Computed values

Formula & Space group & Case & Method & Remark & Result \\
\hline
bare monoclinic ZrO2(-111) & - & Hf atom (in Cl2Hf; bonded to 2 Cl, and to 3 O of the surface) of the adsorbed product of the step HfCl3* → HfCl2* + Cl* (earlier: HfCl4 dissociates at its bond to Cl), coverage 0.75 per nm² & r2SCAN ΔSCF on r2SCAN+rVV10 geometries & its lab check passed, but had no case like this; its calibration, in a metal, may not carry over; the product may have lower forms; less sure for a transition metal in a compound & Hf 4f7/2 XPS binding energy referred to the vacuum level of the surface before adsorption and calibrated to a single measured peak 21.92 eV \\
gas-phase dissociative electron attachment e⁻ + TaMeCl2 → TaCl2 + CH3⁻ & - & - & PBE0-D3(BJ)//ωB97X-D3(BJ) & not checked against measurements; a ground state's spin is unsure & thermodynamic energy threshold E_thr at 0 K 3.08 eV \\
β-Si3N4 & P63/m & interstitial H, net spin 0 μB at charge +1 and 1 μB at charge 0, in a metastable form at charge 0 & HSE06 & one charge is never the lowest (negative U); from an extrapolated curve; such barriers missed their lab check, and real ones can be far lower & classical electron capture barrier at charge +1 from the configuration coordinate diagram 0.12 eV; Marcus barrier for electron capture in charge state +1 0.17 eV; non-radiative hole-capture barrier by Marcus theory, starting from charge state 0 2.33 eV \\
bare (100)-oriented TiN surface & - & ordered monolayer of the amine C12H27N (R-NH2 → RNH2*, R = dodecyl), surface density 3.2 molecules per nm², 2 in each cell & BEEF-vdW on rev-vdW-DF2 geometries & this kind of calculation missed its lab check; such changes were mostly too negative & work function change upon coating -1.32 eV \\
a-TiO₂ (4.1 OH/nm²) & - & reaction Ti(NMe2)4 → Ti(NMe2)3* + NMe2* (Ti(NMe2)4 = tetrakis(dimethylamido)titanium), in-plane cell area 1.46 nm² & r2SCAN+rVV10 & one patch of a glass that a learned potential made & d_TS(Ti–O) of the bond formed in the reaction 2.19 Å; d_TS(N–Ti) of the bond formed in the reaction 1.98 Å; d_TS(Ti–N) of the bond cleaved in the reaction 2.77 Å; lower limit of the transition-state imaginary frequency 32 cm⁻¹ \\
C diffusion along the Σ3(112)[1-10] symmetric tilt GB in bcc W & - & - & RPBE & the same calculation in r2SCAN missed its lab check & [1-10] diffusion activation energy, migration plus any defect formation 2.32 eV; [11-1] diffusion activation energy, migration plus any defect formation 2.54 eV; minimum activation energy over directions, referenced to bulk diffusion 0.84 eV; ΔQ + E_seg for the direction of lowest activation energy, with ΔQ = Q_gb − Q_bulk -0.71 eV \\
single Ru atom on suspended single-layer 1T-SnS₂ with one V_S in the top face & - & - & rev-vdW-DF2 on r2SCAN+rVV10 geometries & the same calculation in r2SCAN+rVV10 missed its lab check & E_sheet + E_free atom − E_sheet+atom at the most stable site 7.47 eV; ΔE_TS for atom permeation, referenced to the gas-phase atom -4.41 eV; ΔE_min (ref. adatom on pristine sheet) -1.89 eV; energy difference between the penetration transition state and an adatom on the pristine sheet, positive if the transition state is higher 1.17 eV \\
stepped Cu(100) surface with a single Al adatom at a close-packed step & - & - & RPBE & the same calculation in r2SCAN+rVV10 missed its lab check on barriers & terrace hopping barrier, upper terrace 0.492 eV; E_a for hopping along the step foot 0.314 eV; downhill hopping barrier across the step, from the upper edge 0.669 eV; saddle-point energy for hopping down the step relative to the terrace-diffusion saddle point 0.231 eV; step-descent barrier by exchange, from the upper step edge 0.293 eV; Ehrlich-Schwoebel (ES) barrier, exchange mechanism, as descent saddle minus terrace saddle -0.145 eV \\
clean NiSi(010) surface (indexed in Pnma with b as the shortest axis) & - & Cl atom (bonded to Ta, and to Ni of the surface; Cl-Ta 2.39 Å, Cl-surface Ni 2.26 Å) of intact adsorbed TaCl5, adsorbed at an areal density of 0.89/nm² & PBEsol ΔSCF on r2SCAN+rVV10 geometries & its lab check passed, but had no case like this; the thin slab distorts; the surface is metastable, as it has a lower form; at best metastable, as a reacted form is lower & Cl 2p3/2 XPS peak position on a Fermi-referenced binding-energy scale calibrated with one measured line 199.16 eV \\
gaseous Cu(nacnac)(NH3)⁺ & - & doublet, cation of: ammine(N,N'-dimethyl-2,4-pentanediiminato)copper & ωB97X-D3(BJ) & - & shortest distance from the central copper atom to a ligand nitrogen atom 2.005 Å; maximum centre-to-ligand Cu–N distance 2.010 Å; smallest N–Cu–N bond angle 98 °; ∠(N–Cu–N)_max 132 ° \\
a 6-atom Pt cluster on bare GaN(10-10) & - & unreacted with the surface & PBEsol & the same calculation in r2SCAN+rVV10 missed its lab check; a larger cell may hold a lower, longer shape & energy of the heaped or upright form less the flat-lying form -0.11 eV \\
dissociation of adsorbed BHOC(CH₃)(CHC(CH₃)(O)) into acac* and BH* on Ru(0001) & - & acac: acetylacetonate & RPBE//rev-vdW-DF2 & not checked against measurements & reaction energy at infinite separation of the adsorbed species 0.56 eV \\
amorphous indium gallium zinc oxide with an atomic ratio of In:Ga:Zn = 1:3:6 & - & O atom (bonded to 1 Ga and 3 Zn; 3.48 Å from the defect) at interstitial H (charge +1; as a hydroxyl; nearest metals Ga at 2.4 Å, Zn at 2.4 Å, Ga at 2.6 Å, In at 2.9 Å and Ga at 3.1 Å) & HSE06 on r2SCAN geometries & such values missed their lab check; a learned potential made the glass & ¹⁷O quadrupolar coupling constant C_Q -2.03 MHz \\
H-covered Ge(100)-(2×1) at 1 ML (one H per dimer atom) & - & reaction Ge-H* + Hf(NMe2)4 → Ge-NMe2* + HfH(NMe2)3 (ligand's swap with surface hydrogen), in-plane supercell area 1.28 nm² & RPBE//r2SCAN+rVV10 & not checked against measurements & energy of adsorption before reaction, with negative values for bound states 0.53 eV; reaction energy from separated reactants to separated products 1.10 eV; reaction energy at the most stable site found, from separated reactants to separated products 1.08 eV; energy of reaction from isolated reactants to adsorbed products, before any product desorbs 2.23 eV; desorption energy E_des (gaseous product) -1.14 eV \\
Ga1 In1 O4 Zn1 & P2/m, no. 10 & fluorine in an interstitial position, Ga/Zn row ordering, q = +2, S = 3/2, near-Cs symmetry & PBEsol on HSE06 geometries & - & sum of F atomic spin populations 0.04 electrons; sum of Ga atomic spin populations -0.03 electrons; sum of In atomic spin populations 0.00 electrons; sum of O atomic spin populations 2.79 electrons; sum of Zn atomic spin populations 0.20 electrons \\
dissociative electron attachment to gas-phase CoOI₂ yielding I⁻ and CoOI & - & - & ωB97M-V//ωB97X-D3(BJ) & not checked against measurements; a ground state's spin is unsure & thermodynamic energy threshold E_thr at 0 K -2.32 eV \\